Computed values

[PBE0-D3(BJ)] gas-phase reaction GaHI2 → GaI2 + H: Ga-H distance to the leaving ligand in the reactant = 1.539 Å, total Wiberg-Mayer bond order to the leaving ligand = 0.89, relaxed force constant of the bond that breaks = 241 N/m, Bader charge on the leaving ligand in the reactant = -0.31 e, electronic dissociation energy to unrelaxed fragments = 304 kJ/mol